{"formula": "V2Ca2O7", "sg": "#2", "case": "gap: G0W0", "xc": "the Bethe-Salpeter equation (on r2SCAN's bands, from G0W0's gap)", "calculated energy of the lowest optically active exciton (with E_g from G0W0) [eV]": 3.93}
{"formula": "CuSb", "sg": "#194", "xc": "r2SCAN", "B_0 [GPa]": 93}
{"formula": "TiW3", "sg": "Fm-3m", "case": "interstitial Ni", "xc": "r2SCAN", "remark": "with the framework broken", "binding energy for single-Ni insertion [eV]": -4.98}
{"formula": "RhNi3La4", "sg": "#25", "case": "F interstitial", "xc": "r2SCAN", "binding energy for single-F insertion [eV]": 4.89, "V(host + one F atom) − V(host) [Å^3]": 17.5, "M_tot(host cell + one F atom) − M_tot(host cell) [Bohr magnetons]": 0.00}
{"formula": "Ge2SiSe6", "sg": "I-42d", "xc": "r2SCAN+rVV10", "density ρ [g/cc]": 4.50, "energy above the lowest-energy combination of other phases [meV atom⁻¹]": -1, "energy of cohesion [eV atom⁻¹]": 3.61}
{"formula": "MoS5", "sg": "#63", "xc": "rev-vdW-DF2", "net magnetization [μB per atom]": 0.00}
{"formula": "wurtzite-derived ZnSiN2", "xc": "HSE06", "net magnetization [μB per atom]": 0.00}
{"formula": "PdMg4Sr", "sg": "#51", "xc": "revTPSS", "formation energy per atom [eV atom⁻¹]": -0.28}
{"formula": "CaGe4O9", "sg": "#5", "xc": "HSE06", "net magnetization [μB per atom]": 0.00}
{"formula": "KLaSiC4N8", "sg": "#18", "xc": "HSE06", "calculated minimum vertical gap between the valence and conduction bands [eV]": 5.35}
{"formula": "AgZn7Hf8F48", "sg": "P-1", "xc": "r2SCAN", "remark": "the magnetic order is undecided", "maximum atomic magnetic moment μ_max [Bohr magnetons]": 0.64, "net magnetization [T]": 0.01, "ferromagnetic stabilization energy relative to the lowest competing magnetic order [meV per magnetic atom]": 0.0}
{"formula": "Nd5AsSe5", "sg": "#12", "xc": "r2SCAN", "equilibrium crystal shape (ECS) elongation": 1.02, "flatness of the Wulff construction": 1.083, "relative area of the most exposed facet family in the Wulff construction [%]": 35, "weighted surface energy γ̄ (Wulff shape) [J/m^2]": 0.55, "formation energy of a 5-nanometer particle [eV atom⁻¹]": -1.980, "ECS sphericity": 0.82}